a-SiO2 slab with 4.1 surface OH per nm², bis(cyclopentadienyl)ruthenium adsorbed on a full inhibitor layer of trimethoxy(propyl)silane (bound by Si(nPr)(OMe)3 + H* → SiC5H13O2* + CH4O; 2.8 per nm²), less one molecule per cell,, cell footprint 1.45 nm²; r2SCAN+rVV10 (remark: not checked against measurements; one patch of a glass that a learned potential made; the slab has a lower form); molecular ΔE_ads (negative for binding) -0.73 eV
amorphous Al2O3 with 7.2 OH per nm², Mo(CO)6 adsorbed on a full inhibitor layer of trichloro(propyl)silane (bound by Si(nPr)Cl3 + H* → SiC3H7Cl2* + HCl; 2.7 per nm²), 1.11 nm² cell; HSE06-D3(BJ)//r2SCAN+rVV10 (remark: not checked against measurements; one patch of a glass that a learned potential made; the slab has a lower form); molecular ΔE_ads (negative for binding) -0.78 eV
clean copper (111) surface, RuO4 adsorbed on a full inhibitor layer of butylphosphonic acid (bound by BuPO3H2 → PC4H10O3* + ½ H2; 5.4 per nm²), less one molecule per cell,, cell footprint 1.48 nm²; optB88-vdW//r2SCAN+rVV10 (remark: not checked against measurements; it binds more strongly between the inhibitors; the adsorbed precursor is ionized, so this holds only at about one per cell; the reference layer relaxed to a lower form); molecular ΔE_ads (negative for binding) -0.79 eV
4H-SiC(0001) surface with one OH group bonded to each topmost Si, tricarbonyl(trimethylenemethane)ruthenium adsorbed, cell footprint 0.98 nm²; r2SCAN+rVV10 (remark: not checked against measurements; on the hexagonally stacked one of this polytype's two terraces); molecular ΔE_ads (negative for binding) -0.50 eV
a-TiO2 slab with 4.1 surface OH per nm², tricarbonyl(trimethylenemethane)ruthenium adsorbed on a full inhibitor layer of bis(dimethylamino)dimethylsilane (bound by SiMe2(NMe2)2 + H* → SiC4H12N* + C2H7N; 2.0 per nm²), less one molecule per cell,, cell footprint 1.46 nm²; rev-vdW-DF2//r2SCAN+rVV10 (remark: not checked against measurements; one patch of a glass that a learned potential made); molecular ΔE_ads (negative for binding) -0.61 eV
bare W(110), tetrakis(dimethylamido)zirconium adsorbed on a full inhibitor layer of bis(dimethylamino)dimethylsilane (bound by SiMe2(NMe2)2 → SiC4H12N* + C2H6N*; 1.3 per nm²), less one molecule per cell,, 1.48 nm² cell; r2SCAN+rVV10 (remark: not checked against measurements; its electronic state is in doubt); molecular ΔE_ads (negative for binding) -2.53 eV
hydroxylated m-ZrO2(-111) with 4.5 bridging OH/nm², butanal adsorbed, cell footprint 1.33 nm²; optB88-vdW//r2SCAN+rVV10 (remark: not checked against measurements; includes a rearrangement of the surface); molecular ΔE_ads (negative for binding) -1.23 eV
clean ruthenium (0001) surface, bis(ethylcyclopentadienyl)ruthenium adsorbed on a full inhibitor layer of pyridine (bound by pyridine → pyridine*; 2.5 per nm²), cell footprint 1.57 nm²; optB88-vdW//r2SCAN+rVV10 (remark: not checked against measurements); molecular ΔE_ads (negative for binding) -1.06 eV
bare TiN(100) surface, (benzene)(1,3-cyclohexadiene)ruthenium adsorbed, cell footprint 1.16 nm²; optB88-vdW//r2SCAN+rVV10 (remark: not checked against measurements; the adsorbed molecule has a nearly broken bond); molecular ΔE_ads (negative for binding) -1.15 eV
amorphous Si3N4 surface with 4.3 NH2 and 4.3 NH groups per nm² after MoF6 reacts with N-H* to form N-MoF5* and release HF, H2 adsorbed, cell footprint 1.16 nm²; r2SCAN+rVV10 (remark: not checked against measurements; one patch of a glass that a learned potential made; the precursor's own reaction is doubtful; the slab has a lower form); molecular ΔE_ads (negative for binding) -0.08 eV
amorphous HfO2 with 6.7 OH per nm², HfCl4 adsorbed on a full inhibitor layer of butylamine (bound by BuNH2 + OH* → C4H10N* + H2O; 4.2 per nm²), less one molecule per cell,, 1.19 nm² cell; optB88-vdW//r2SCAN+rVV10 (remark: not checked against measurements; includes a rearrangement of the surface; one patch of a glass that a learned potential made); molecular ΔE_ads (negative for binding) -1.95 eV
bare TiC(100), butanethiol adsorbed, 1.21 nm² cell; r2SCAN+rVV10 (remark: not checked against measurements); molecular ΔE_ads (negative for binding) -1.03 eV